First-principles data

Task: estimate the hybrid DFT (HSE06) result for Be_Ga or Be_In at the In0.25Ga0.75As/GaAs(001) interface (2D concentration of 1.56×10¹⁴ atoms per cm²).
Answer: segregation energy from bulk GaAs -0.09 eV, segregation energy from bulk In0.25Ga0.75As 0.00 eV and impurity transfer energy from bulk GaAs to bulk In0.25Ga0.75As -0.09 eV

Q: What does r²SCAN+rVV10 with HSE06 band edges give for the PtSTe/HfSe2 vdW heterojunction?
A: The conduction band discontinuity ΔE_c (positive if higher in PtSTe) is 0.875 eV.